When Pm-3m ScAl3(100) on P63/mmc Co(10-10) is calculated with r2SCAN+rVV10, the W<sub>sep</sub> is 3.66 J m⁻², the shortest distance across the interface is 2.28 Å and the work function of the film minus that of the substrate is -0.461 eV.